DFT results

- BPS$_{4}$ (space group #23), ε$_{biax}$ = +1.2% in the (001) plane: rev-vdW-DF2 softest optical mode frequency at q = 0 (negative if unstable) 84.47 cm⁻¹
- TeTiO$_{4}$ (space group #65): SevenNet-l3i5 (machine-learned potential) softest optical mode frequency at q = 0 (negative if unstable) -314.3 cm⁻¹
- Ca-Mg-Bi compound CaMg$_{2}$Bi$_{2}$ (space group #164), -1.5% uniaxial deformation along [11$\bar{2}$0]: PBEsol softest optical mode frequency at q = 0 (negative if unstable) 57.67 cm⁻¹
- Al$_{4}$P$_{3}$N (space group #215): LDA softest optical mode frequency at q = 0 (negative if unstable) 153.2 cm⁻¹